Computed values

Compound & System & Theory & Remark & Result \\
\hline
clean Ru(0001) & reaction Ru(dmbd)(CO)3 → Ru(dmbd)(CO)2* + CO* (Ru(dmbd)(CO)3 = tricarbonyl(2,3-dimethylbutadiene)ruthenium) at a full inhibitor layer of trimethoxy(propyl)silane (bound by Si(nPr)(OMe)3 → SiC6H15O3* + ½ H2; 1.9 per nm²), surface cell area 1.57 nm² & r²SCAN+rVV10 & not checked against measurements; the inhibitors move aside, over an unknown barrier & reaction energy with the products still adsorbed, referenced to the separated reactants -1.62 eV \\
the reaction SiH3N(CH3)2* → N(CH3)2* + SiH3* on Mo(110) & - & optB88-vdW//rev-vdW-DF2 & not checked against measurements & reaction energy for separately adsorbed reactants and products -0.17 eV \\
bond scission in Ta(NH$_{2}$)I$_{2}$* to give TaI$_{2}$* and NH$_{2}$* on the N-terminated ε-TaN(10$\bar{1}$1) slab & - & RPBE//rev-vdW-DF2 & this method puts whole depositions too far uphill & reaction energy for separately adsorbed reactants and products -0.17 eV \\
BBB(ads) → B2(ads) + B(ads) on Si-terminated C54-phase TiSi$_{2}$(111) & - & optB88-vdW//rev-vdW-DF2 & not checked against measurements; the surface itself rearranges & reaction energy for separately adsorbed reactants and products -0.28 eV \\
clean Pt(111) & etch step ClF3(g) → ClF (on 1 Pt) + 2 F (each on 1 Pt) (ClF3 breaking its Cl-F bond), 1.07 nm² supercell & rev-vdW-DF2//r²SCAN+rVV10 & not checked against measurements; its electronic state is in doubt & ΔE from the separated reactants to the product -2.91 eV \\
Si(110), with one H on each top Si atom & etch step (*Si)(*SiH)SiF2 → the surface without it + SiF2(g) (SiF2 leaving; once the site has reacted with 1 HF), 1.25 nm² cell & RPBE//r²SCAN+rVV10 & r2SCAN+rVV10 missed its lab check on desorption & rxn energy (to sep. products) 0.76 eV; desorption energy of the gas-phase product -0.23 eV \\
step in which adsorbed CH$_{2}$CNCH and adsorbed O react to give adsorbed CHCNCH and adsorbed OH on Ir(111) & - & r²SCAN+rVV10//rev-vdW-DF2 & not checked against measurements & reaction energy for separately adsorbed reactants and products -0.06 eV \\
clean Rh(111) & reaction GaMe3 → GaMe2* + Me* (dissociative adsorption), 0.99 nm² supercell & r²SCAN+rVV10 & not checked against measurements; other bonds change too; r2SCAN+rVV10's magnetism here may be an artefact & ΔE$_{rxn}$ from the separated reactants to the product -2.79 eV \\
the reaction BBB* → B2* + B* on Al/Co-terminated CoAl(110) & - & RPBE//rev-vdW-DF2 & not checked against measurements; the surface itself rearranges & reaction energy for separately adsorbed reactants and products 0.92 eV \\
dehydrated a-SiO$_{2}$ (1.4 free OH nm⁻², strained and exposed Si) & reaction HfCl4 → HfCl3* + Cl* (opening one of the surface's Si-O bonds), surface cell area 1.45 nm² & optB88-vdW//r²SCAN+rVV10 & not checked against measurements; one patch of a glass that a learned potential made; the slab has a lower form & reaction energy with the products still adsorbed, referenced to the separated reactants -2.88 eV \\
surface reaction WCl$_{5}$(ads) + AlH$_{2}$(ads) → WCl$_{4}$(ads) + AlH$_{2}$Cl(ads) on W(110) & - & RPBE//rev-vdW-DF2 & this method puts whole depositions too far uphill & reaction energy for separately adsorbed reactants and products -1.07 eV \\
the reaction Ti(CH3CH(CH2)CH3)CpCl2* → TiCpCl2* + CH3CH(CH2)CH3* on Al-terminated Al3Ti(110) & - & RPBE//rev-vdW-DF2 & this method puts whole depositions too far uphill & reaction energy for separately adsorbed reactants and products -1.30 eV \\
loss of one H atom from adsorbed Sc(C$_{2}$H$_{5}$)Br$_{2}$ to the Al/Sc-terminated Al$_{3}$Sc(111) surface, leaving Sc(C$_{2}$H$_{4}$)Br$_{2}$* and H* & - & rev-vdW-DF2 & this method puts whole depositions too far uphill & reaction energy for separately adsorbed reactants and products 0.08 eV \\
the reaction cyclo[CH(SiI2)CHCHCHCH]* → (Cp)* + SiI2* on Si-terminated Mo3Si(110) & - & RPBE//rev-vdW-DF2 & not checked against measurements & reaction energy for separately adsorbed reactants and products 0.04 eV \\
bare Cu(111) & reaction SiH3(nBu) → SiH2(nBu)* + H* (SiH3(nBu) = butylsilane), 0.88 nm² cell & optB88-vdW//r²SCAN+rVV10 & not checked against measurements & energy of the adsorbed products relative to the separated reactants, with surface annealing -0.90 eV \\
hydroxylated m-HfO$_{2}$($\bar{1}$11), OH_t = 2.3 nm⁻² and OH_br = 2.3 nm⁻² (t = terminal, br = bridging) & reaction O-H* + MoF6 → O-MoF5* + HF (first ligand exchange), 1.31 nm² supercell & ωB97M-V//r²SCAN+rVV10 & not checked against measurements & overall reaction energy at the best site found, separated reactants to separated products -2.43 eV \\
the reaction Pt(CH3)* → Pt* + CH3* on Si-terminated PtSi(011) (axes b < a < c) & - & r²SCAN+rVV10//rev-vdW-DF2 & this method puts whole depositions too far uphill & reaction energy for separately adsorbed reactants and products -0.62 eV \\
amorphous Ta$_{2}$O$_{5}$ with 4.7 OH/nm² & reaction MoCl5 → MoCl4* + Cl* at a full inhibitor layer of aniline (bound by aniline + OH* → C6H6N* + H2O; 3.9 per nm²), less one molecule per cell,, surface cell area 1.27 nm² & r²SCAN+rVV10 & not checked against measurements; a product has no bond to the surface, and might desorb; one patch of a glass that a learned potential made; the slab has a lower form & reaction energy with the products still adsorbed, referenced to the separated reactants -0.84 eV \\
hydroxylated monoclinic ZrO2(-111), with 4.5 bridging OH per nm² & reaction BuPO3H2* → BuPO3H2 at a full inhibitor layer of butylphosphonic acid (bound by BuPO3H2 + OH* → PC4H10O3* + H2O; 4.5 per nm²), 1.33 nm² cell & rev-vdW-DF2//r²SCAN+rVV10 & r2SCAN+rVV10 missed its lab check on layers' densities and losses & ΔE$_{r}$ (gaseous product desorbed) 1.94 eV \\
reaction Ru(Me-amd)* → Ru* + Me-amd* on Al-terminated RuAl(100) & Me-amd: N,N'-dimethylacetamidinate & optB88-vdW//rev-vdW-DF2 & this method puts whole depositions too far uphill & reaction energy for separately adsorbed reactants and products -0.91 eV \\
reaction Al(N(CH3)2)(hfac)* → Al(N(CH3)2)* + hfac* on Al-terminated θ-CuAl2(001) & hfac: hexafluoroacetylacetonate & rev-vdW-DF2 & this method puts whole depositions too far uphill; the surface itself rearranges & reaction energy for separately adsorbed reactants and products 0.30 eV \\
breakup of surface-bound CH$_{3}$C into adsorbed CH$_{3}$ and a C adatom on the ruthenium/silicon-terminated (110) face of RuSi with the CsCl crystal structure & - & RPBE//rev-vdW-DF2 & not checked against measurements & reaction energy for separately adsorbed reactants and products 1.08 eV \\
hydrogenated amorphous silicon (a-Si:H) containing 10% hydrogen (H$_{12}$Si$_{108}$ supercell) & reaction Si-H + H2O → Si-OH + H2 of one molecule with one Si-H bond, at one 1.5 Å bond picked as typical, with the attacked Si bonded to 2 H and 2 Si, and the leaving H to 1 Si & rev-vdW-DF2 on r²SCAN+rVV10 geometries & the same calculation in r2SCAN+rVV10 missed its lab check on reaction energies; a learned potential made the glass; some cells of the glass have a lower form & ΔE$_{rxn}$ (vs. free molecule + empty glass, by-product removed to the gas phase, negative = favourable) -0.61 eV \\
the reaction CH3NH* → CH3N* + H* on Ni/Si-terminated NiSi(010) (axes b < a < c) & - & RPBE//rev-vdW-DF2 & not checked against measurements & reaction energy for separately adsorbed reactants and products -0.23 eV \\